Simulation summary

[harmonic transition-state theory on r2SCAN+rVV10//rev-vdW-DF2] surface reaction CH3CHC(O)CHCCHC* + O* ⟶ CH2CHC(O)CHCCHC* + OH* on the Ru(0001) slab (remark: the same calculation in rev-vdW-DF2 missed its lab check on barriers): log10 of the forward rate constant in s⁻¹ (200 °C, per site at unit coverages) = -1.0, log10 of the forward rate constant in s⁻¹ (300 °C, per site at unit coverages) = 1.4, log10 of the forward rate constant in s⁻¹ (400 °C, per site at unit coverages) = 3.2, log10 of the backward rate constant in s⁻¹ (300 °C, per site at unit coverages) = 2.4